[r2SCAN] Zr-V-Ga-Al compound Zr3V2GaAl3 [P63/mcm]: maximum on-site magnetic moment = 1.91 μ_B, Js = 0.00 T, absolute value of the spin polarization at EF = 0.0 %, energy by which FM order is favored over the best competing order = -92 meV per magnetic atom